DFT results

cubic LiMgPdSb (space group F-43m), DFT-r2SCAN optimised crystal structure
functional: DFT-PBEsol
remark: the lattice has imaginary phonons at 295 K in one or more functionals
product ρλ of resistivity and mean free path (constant mean free path): 41.8 ×10⁻¹⁶ Ω m²

La3Tl5 (space group Cmcm), r2SCAN structure, axes b < a < c
functional: DFT-HSE06
product ρλ of resistivity and mean free path (constant mean free path, along a): 29.2 ×10⁻¹⁶ Ω m²
product ρλ of resistivity and mean free path (constant mean free path, along b): 37.5 ×10⁻¹⁶ Ω m²
product ρλ of resistivity and mean free path (constant mean free path, along c): 28.3 ×10⁻¹⁶ Ω m²
product ρλ of resistivity and mean free path (constant mean free path, from the conductivity's mean over directions): 31.2 ×10⁻¹⁶ Ω m²

hexagonal YRhSn (space group P-62m), DFT-r2SCAN optimised crystal structure
functional: r²SCAN + SOC
product ρλ of resistivity and mean free path (constant mean free path, along a): 28.6 ×10⁻¹⁶ Ω m²
product ρλ of resistivity and mean free path (constant mean free path, along c): 13.5 ×10⁻¹⁶ Ω m²
product ρλ of resistivity and mean free path (constant mean free path, from the conductivity's mean over directions): 20.8 ×10⁻¹⁶ Ω m²

cubic Li2PtIn (space group F-43m)
functional: TASK
remark: not checked against measurements
product ρλ of resistivity and mean free path (constant mean free path): 9.61 ×10⁻¹⁶ Ω m²

Sc9Ni5Ge8 (space group Immm), r2SCAN structure, axes a < b < c
functional: DFT-r2SCAN
product ρλ of resistivity and mean free path (constant mean free path, along a): 14.1 ×10⁻¹⁶ Ω m²
product ρλ of resistivity and mean free path (constant mean free path, along b): 36.5 ×10⁻¹⁶ Ω m²
product ρλ of resistivity and mean free path (constant mean free path, along c): 59.9 ×10⁻¹⁶ Ω m²
product ρλ of resistivity and mean free path (constant mean free path, from the conductivity's mean over directions): 26.1 ×10⁻¹⁶ Ω m²

delta-Ni2Al3, DFT-r2SCAN optimised crystal structure
functional: DFT-PBEsol
product ρλ of resistivity and mean free path (constant mean free path, along a): 11.8 ×10⁻¹⁶ Ω m²
product ρλ of resistivity and mean free path (constant mean free path, along c): 18.8 ×10⁻¹⁶ Ω m²
product ρλ of resistivity and mean free path (constant mean free path, from the conductivity's mean over directions): 13.5 ×10⁻¹⁶ Ω m²

rutile PtO2 (space group P42/mnm), r2SCAN structure
functional: LAK
remark: it has a gap, or nearly one, in some functional, so may be no metal; the lattice has imaginary phonons at 295 K in one or more functionals
product ρλ of resistivity and mean free path (constant mean free path, along a): 63.6 ×10⁻¹⁶ Ω m²
product ρλ of resistivity and mean free path (constant mean free path, along c): 63.6 ×10⁻¹⁶ Ω m²
product ρλ of resistivity and mean free path (constant mean free path, from the conductivity's mean over directions): 63.6 ×10⁻¹⁶ Ω m²

rhombohedral CaNi12B6 (space group R-3m), DFT-r2SCAN optimised crystal structure
functional: DFT-r2SCAN
product ρλ of resistivity and mean free path (constant mean free path, along a): 14.5 ×10⁻¹⁶ Ω m²
product ρλ of resistivity and mean free path (constant mean free path, along c): 13.6 ×10⁻¹⁶ Ω m²
product ρλ of resistivity and mean free path (constant mean free path, from the conductivity's mean over directions): 14.2 ×10⁻¹⁶ Ω m²

tetragonal Zr2Ni2In (space group P4/mbm), DFT-r2SCAN optimised crystal structure
functional: DFT-r2SCAN
product ρλ of resistivity and mean free path (constant mean free path, along a): 29.3 ×10⁻¹⁶ Ω m²
product ρλ of resistivity and mean free path (constant mean free path, along c): 7.98 ×10⁻¹⁶ Ω m²
product ρλ of resistivity and mean free path (constant mean free path, from the conductivity's mean over directions): 15.5 ×10⁻¹⁶ Ω m²

L10 PtZn, DFT-r2SCAN optimised crystal structure
functional: DFT-PBEsol
product ρλ of resistivity and mean free path (constant mean free path, along a): 13.0 ×10⁻¹⁶ Ω m²
product ρλ of resistivity and mean free path (constant mean free path, along c): 7.92 ×10⁻¹⁶ Ω m²
product ρλ of resistivity and mean free path (constant mean free path, from the conductivity's mean over directions): 10.7 ×10⁻¹⁶ Ω m²

hexagonal CaHgPb (space group P6_3/mmc), DFT-r2SCAN optimised crystal structure
functional: DFT-HSE06
product ρλ of resistivity and mean free path (constant mean free path, along a): 19.7 ×10⁻¹⁶ Ω m²
product ρλ of resistivity and mean free path (constant mean free path, along c): 28.8 ×10⁻¹⁶ Ω m²
product ρλ of resistivity and mean free path (constant mean free path, from the conductivity's mean over directions): 22.1 ×10⁻¹⁶ Ω m²

tetragonal Pd3As (space group I-4), DFT-r2SCAN optimised crystal structure
functional: DFT-r2SCAN
product ρλ of resistivity and mean free path (constant mean free path, along a): 32.7 ×10⁻¹⁶ Ω m²
product ρλ of resistivity and mean free path (constant mean free path, along c): 16.2 ×10⁻¹⁶ Ω m²
product ρλ of resistivity and mean free path (constant mean free path, from the conductivity's mean over directions): 24.4 ×10⁻¹⁶ Ω m²

hcp magnesium
functional: DFT-PBEsol
remark: not checked against measurements
product ρλ of resistivity and mean free path (constant mean free path, along a): 9.75 ×10⁻¹⁶ Ω m²
product ρλ of resistivity and mean free path (constant mean free path, along c): 8.83 ×10⁻¹⁶ Ω m²
product ρλ of resistivity and mean free path (constant mean free path, averaged over directions): 9.43 ×10⁻¹⁶ Ω m²

L12 NbZn3 (space group Pm-3m)
functional: LAK
remark: not checked against measurements
product ρλ of resistivity and mean free path (constant mean free path): 15.1 ×10⁻¹⁶ Ω m²

tetragonal CaPd2P2 (space group I4/mmm)
functional: RPBE
remark: not checked against measurements
product ρλ of resistivity and mean free path (constant mean free path, along a): 16.8 ×10⁻¹⁶ Ω m²
product ρλ of resistivity and mean free path (constant mean free path, along c): 9.72 ×10⁻¹⁶ Ω m²
product ρλ of resistivity and mean free path (constant mean free path, averaged over directions): 13.5 ×10⁻¹⁶ Ω m²

D022 tantalum trialuminide, DFT-r2SCAN optimised crystal structure
functional: LAK
product ρλ of resistivity and mean free path (constant mean free path, along a): 60.5 ×10⁻¹⁶ Ω m²
product ρλ of resistivity and mean free path (constant mean free path, along c): 44.5 ×10⁻¹⁶ Ω m²
product ρλ of resistivity and mean free path (constant mean free path, from the conductivity's mean over directions): 54.1 ×10⁻¹⁶ Ω m²

heazlewoodite-type trinickel diselenide, DFT-r2SCAN optimised crystal structure
functional: DFT-PBEsol
product ρλ of resistivity and mean free path (constant mean free path, along a): 18.9 ×10⁻¹⁶ Ω m²
product ρλ of resistivity and mean free path (constant mean free path, along c): 19.0 ×10⁻¹⁶ Ω m²
product ρλ of resistivity and mean free path (constant mean free path, from the conductivity's mean over directions): 18.9 ×10⁻¹⁶ Ω m²

tetragonal Rh2MoO6 (space group P4_2/mnm), DFT-r2SCAN optimised crystal structure
functional: DFT-r2SCAN
remark: it has a gap, or nearly one, in some functional, so may be no metal
product ρλ of resistivity and mean free path (constant mean free path, along a): 68.8 ×10⁻¹⁶ Ω m²
product ρλ of resistivity and mean free path (constant mean free path, along c): 49.7 ×10⁻¹⁶ Ω m²
product ρλ of resistivity and mean free path (constant mean free path, from the conductivity's mean over directions): 61.0 ×10⁻¹⁶ Ω m²

Re3As7 (space group Im-3m), r2SCAN structure
functional: LAK
product ρλ of resistivity and mean free path (constant mean free path): 42.2 ×10⁻¹⁶ Ω m²

tetragonal Hf2Pd2In (space group P4/mbm), DFT-r2SCAN optimised crystal structure
functional: r²SCAN + SOC
product ρλ of resistivity and mean free path (constant mean free path, along a): 35.1 ×10⁻¹⁶ Ω m²
product ρλ of resistivity and mean free path (constant mean free path, along c): 8.18 ×10⁻¹⁶ Ω m²
product ρλ of resistivity and mean free path (constant mean free path, from the conductivity's mean over directions): 16.7 ×10⁻¹⁶ Ω m²

C49 hafnium disilicide (space group Cmcm)
functional: LAK
remark: not checked against measurements
product ρλ of resistivity and mean free path (constant mean free path, along a): 19.6 ×10⁻¹⁶ Ω m²
product ρλ of resistivity and mean free path (constant mean free path, along b): 40.3 ×10⁻¹⁶ Ω m²
product ρλ of resistivity and mean free path (constant mean free path, along c): 15.9 ×10⁻¹⁶ Ω m²
product ρλ of resistivity and mean free path (constant mean free path, averaged over directions): 21.6 ×10⁻¹⁶ Ω m²

Pt5AgP (space group P4/mmm), r2SCAN structure
functional: DFT-PBEsol
remark: the lattice has imaginary phonons at 295 K in one or more functionals
product ρλ of resistivity and mean free path (constant mean free path, along a): 8.69 ×10⁻¹⁶ Ω m²
product ρλ of resistivity and mean free path (constant mean free path, along c): 9.23 ×10⁻¹⁶ Ω m²
product ρλ of resistivity and mean free path (constant mean free path, from the conductivity's mean over directions): 8.86 ×10⁻¹⁶ Ω m²

hexagonal HfPtGa (space group P-62c), DFT-r2SCAN optimised crystal structure
functional: DFT-PBEsol
product ρλ of resistivity and mean free path (constant mean free path, along a): 83.9 ×10⁻¹⁶ Ω m²
product ρλ of resistivity and mean free path (constant mean free path, along c): 17.5 ×10⁻¹⁶ Ω m²
product ρλ of resistivity and mean free path (constant mean free path, from the conductivity's mean over directions): 37.1 ×10⁻¹⁶ Ω m²

CaGaSn (space group P63/mmc), r2SCAN structure
functional: r²SCAN + SOC
product ρλ of resistivity and mean free path (constant mean free path, along a): 110 ×10⁻¹⁶ Ω m²
product ρλ of resistivity and mean free path (constant mean free path, along c): 83.7 ×10⁻¹⁶ Ω m²
product ρλ of resistivity and mean free path (constant mean free path, from the conductivity's mean over directions): 99.4 ×10⁻¹⁶ Ω m²